DFT results

ZnGe4Se5 [No. 160] by hybrid DFT (HSE06) → theoretical band gap E_g 0.97 eV